DFT results

Task: estimate the LDA result for Ti3AlN (Pm-3m).
Answer: min. optical phonon freq. at Γ (imag. as negative) 180.7 1/cm

Q: What does GFN1-xTB (tight binding) give for Sn2GeSi5 (Cm)?
A: The min. optical phonon freq. at Γ (imag. as negative) is 20.99 1/cm.

Q: What does PET-OMat-S (machine-learned potential) give for Hg2SeTe (R3m)?
A: The min. optical phonon freq. at Γ (imag. as negative) is 22.97 1/cm.

Task: estimate the SevenNet-l3i5 (machine-learned potential) result for indium gallium aluminum phosphide (InGa2Al2P5) (Imm2).
Answer: min. optical phonon freq. at Γ (imag. as negative) 73.96 1/cm